rev-vdW-DF2 predicts that MgPb3O4 (magnesium lead oxide) (I4mm) (remark: doubtful: the cell and its end members may not have kept one structure) has an excess enthalpy over a mechanical mixture of P4/nmm PbO and P4/nmm MgO of 34.23 meV per atom.